Relaxed structures from a DFT study of one impact of a neutral 50 eV Ar atom on bare Si(111), with adatoms and rest atoms (2×2); incident along the normal, on a line that passes 1.28 Å from Si 1.3 Å below the top and 1.35 Å from Si 1.8 Å below the top

They can include metastable forms, forms that only their symmetry keeps from distorting, and reference structures, such as a clean host or a free molecule. Many lattices were held, and may come from another functional. Learned potentials proposed many of the starting structures, and made any amorphous part.

A slab after an impact (1 Ar, 12 H and 75 Si atoms), relaxed in r2SCAN with the first 36 atoms held:
88
Lattice="13.3149 0 0 -6.6574 11.531 0 0 0 23.7" pbc="T T F"
H 2.221 0.004 2
H 8.894 0.004 2.002
H 5.543 1.939 2.002
H 12.199 1.91 2.002
H 2.237 3.848 2.002
H 8.879 3.847 2
H -1.115 5.782 2.002
H 5.541 5.754 2.002
H -4.421 7.691 2.002
H 2.221 7.691 2
H -1.116 9.598 2.002
H 5.543 9.626 2.002
Si 2.219 0 3.497
Si 8.877 0 3.497
Si -1.11 1.922 3.497
Si 5.548 1.922 3.497
Si 2.219 3.844 3.497
Si 8.877 3.844 3.497
Si -1.11 5.766 3.497
Si 5.548 5.766 3.497
Si -4.438 7.687 3.497
Si 2.219 7.687 3.497
Si -1.11 9.609 3.497
Si 5.548 9.609 3.497
Si 0 0 4.282
Si 6.657 0 4.282
Si 3.329 1.922 4.282
Si 9.986 1.922 4.282
Si 0 3.844 4.282
Si 6.657 3.844 4.282
Si -3.329 5.766 4.282
Si 3.329 5.766 4.282
Si 0 7.687 4.282
Si 6.657 7.687 4.282
Si -3.329 9.609 4.282
Si 3.329 9.609 4.282
Si 8.177 0.515 5.987
Si 2.191 9.791 6.379
Si 3.318 2.022 6.618
Si 6.867 3.947 6.617
Si 3.422 5.771 6.611
Si -3.195 5.867 6.645
Si 6.652 7.692 6.604
Si 0.441 8.016 6.584
Si -3.342 9.496 6.599
Si 0.214 0.137 6.694
Si 0.112 4.099 6.724
Si -1.893 7.791 7.245
Si 4.624 3.851 7.278
Si 7.905 5.898 7.427
Si 7.777 9.551 7.371
Si 7.931 2.132 7.606
Si 1.168 2.17 7.567
Si 1.333 6.048 7.571
Si 4.576 7.528 7.58
Si -3.545 11.523 7.648
Si -2.026 4.127 7.686
Si 11.443 0.116 7.848
Ar -0.725 11.159 7.938
Si 10.185 2.129 8.015
Si 3.595 9.594 8.192
Si -1.469 7.737 9.531
Si 4.418 3.692 9.581
Si 0.984 8.986 9.559
Si -5.438 9.425 9.729
Si 7.971 5.762 9.782
Si 7.536 1.948 9.928
Si 1.893 6.83 9.867
Si 4.365 7.049 9.909
Si -4.109 11.413 9.945
Si 1.364 1.946 9.979
Si 9.118 3.763 9.952
Si -1.881 4.125 10.032
Si 5.386 9.14 9.997
Si 4.861 11.372 10.201
Si 9.706 1.308 10.319
Si -4.028 7.657 10.342
Si 5.76 5.373 10.656
Si 5.392 1.79 10.808
Si -0.831 2.168 10.797
Si 2.486 3.855 10.924
Si -0.814 5.935 10.982
Si -0.876 9.537 10.973
Si -2.316 11.339 11.494
Si 1.404 5.774 11.882
Si -2.214 7.667 11.869
Si 4.728 3.7 11.986
Si 11.119 1.023 12.235
